First-principles data

compound, space group, system, method, remark, result, experimental value
CdHg2ZnTe4, P-4m2, -, LDA, -, mean atomic volume 32.1 A^3/atom, -
Al3N2P, I-4m2, -, HSE06, without LO-TO splitting, highest phonon wavenumber at q = 0 (without LO–TO splitting) 680 cm⁻¹, -
Zn4Se3Te, Pmm2, +1.8% shear strain between [100] and [001], r2SCAN+rVV10, -, lowest zone-center optical phonon frequency (negative if imaginary) 52.77 cm⁻¹, -
Mg3Hg3S4Se2, P3m1, -, PBEsol, -, enthalpy of formation -0.78 eV per atom, -
rhombohedral perovskite BiAlO3, -, [1-100]–[11-20] shear strain: +2.25%, PBEsol, -, static k value 53.9, "unstrained BiAlO3 (rhombohedral, R3c): static permittivity = 94.2 (ceramic, 298 K)"
Al6PSb5, Pmm2, -, r2SCAN, -, enthalpy of formation -0.32 eV per atom, -
barium strontium zinc sulfide (Ba2SrZnS4), Cmmm, -, GW (G₀W₀@r2SCAN), -, calculated band gap Eg 2.60 eV, -
rock-salt ZnO, Fm-3m, +1% uniaxial strain along [001], HSE06, -, calculated direct band gap 3.845 eV; energy difference ΔE with respect to the unstrained lattice 0.411 meV per atom; uniaxial tensile stress (negative in compression) 1.337 GPa, "unstrained ZnO (adamantine, P63mc): band gap = 3.3 eV (300 K)"
Ti6Mo2CuNi3 intermetallic, I4mm, -, MS-B86bl, doubtful: it includes the strain energy of another functional's geometry, mixing enthalpy with respect to P4/mmm Ti3MoCu2 and P4/mmm Ti3MoNi2 3.504 meV per atom, -
CsCl-type SrCd, -, -, PET-OMAD-S (machine-learned potential), -, bulk modulus B0 28 GPa, -
Mg2Cd2ZnTe5, R3m, +3.38% shear strain between [0001] and [1-100], PBEsol, without LO-TO splitting, highest phonon wavenumber at q = 0 (without LO–TO splitting) 276 cm⁻¹, -
osmium aluminum chloride (OsAlCl6), R-3m, -, PET-OMat-S (machine-learned potential), not the ground state, enthalpy of formation -1.07 eV per atom, -
Cd2Si2AsN3, C2, -, LDA, doubtful: it includes the strain energy of another functional's geometry, mixing enthalpy with respect to I-42d CdSiAs2 and I-42d CdSiN2 138.0 meV per atom, -
Mg3BiClI2, Pm, -, LDA+SOC, -, lowest zone-center optical phonon frequency (negative if imaginary) 23.10 cm⁻¹, -
Co4S3OCl4, P3m1, -, LDA, -, orientationally averaged effective hole mass (harmonic average) 2.457 mₑ, -
Ta3WCo2 intermetallic, Fmm2, -, PET-OMat-S (machine-learned potential), -, enthalpy of formation -0.19 eV per atom, -